Calculated properties

Formula & Space group & System & Method & Result \\
\hline
GeNa₂O₃ & Cmc2₁ & - & DD-r2SCANH with spin-orbit coupling & theoretical energy band gap 7.31 eV \\
AsO₁₀V₃(001) surface & P-4m2 & - & r2SCAN+rVV10 & ionisation energy 8.01 eV \\
PdPt2Ag12Au21 & Pmmm & - & r²SCAN & volume per atom 17.2 Å3/atom \\
InO₈RbW₂(100) surface & P2/c & - & band alignment in G0W0 (on r2SCAN's bands) & G0W0 ionization potential 4.35 eV; electron affinity from one-shot GW -0.85 eV \\
2H-S₂V & - & - & r2SCAN+rVV10 & volume per atom 17.6 Å3/atom \\
wurtzite BeS(10-10) surface & - & - & r2SCAN+rVV10 & surface energy 0.79 J/m² \\
Sr5Pt2Zn5 & C2/m & (20-1) surface & r²SCAN & vacuum work function 2.71 eV \\
La2Zn2O5 & Pnma & - & r²SCAN & E_f -2.72 eV/atom \\